Computed values

vacancy-compensated Y-doped Pca2₁ ZrO₂, Y on 6.25% of cation sites and vacancies on 1.56% of O sites, clamped to the polar phase's (001) plane at +3% biaxial strain, in its own lowest orientation, one quasi-random Zr30Y2O63 cell; r2SCAN+rVV10; mean atomic charge of Y from Bader analysis: 2.25 e; mean atomic charge of Zr from Bader analysis: 2.69 e; mean atomic charge of O from Bader analysis: -1.35 e
polar orthorhombic (Pca21) HfO2 with Y on 6.25% of the cation sites and compensating vacancies on 1.56% of the O sites, (001) film at -2% biaxial strain, one quasi-random Hf30Y2O63 cell; r2SCAN+rVV10; mean atomic charge of Y from Bader analysis: 2.23 e; mean atomic charge of Hf from Bader analysis: 2.72 e; mean atomic charge of O from Bader analysis: -1.37 e
vacancy-compensated Y-doped Pca2₁ Hf₀.₅Zr₀.₅O₂, Y on 6.25% of cation sites and vacancies on 1.56% of O sites, clamped to the polar phase's (111) plane at +3% biaxial strain, in its own lowest orientation, one quasi-random Hf15Zr15Y2O63 cell; r2SCAN+rVV10; mean atomic charge of Y from Bader analysis: 2.25 e; mean atomic charge of Hf from Bader analysis: 2.73 e; mean atomic charge of Zr from Bader analysis: 2.69 e; mean atomic charge of O from Bader analysis: -1.36 e
(Y,Ge):ZrO₂, tetragonal P42/nmc, 6.25% Y plus 3.12% Ge cation-site substitution with compensating vacancies on 1.56% of O sites, stress-free, one quasi-random Zr29Y2GeO63 cell; r2SCAN+rVV10; mean atomic charge of Y from Bader analysis: 2.27 e; mean atomic charge of Zr from Bader analysis: 2.69 e; mean atomic charge of Ge from Bader analysis: 2.49 e; mean atomic charge of O from Bader analysis: -1.35 e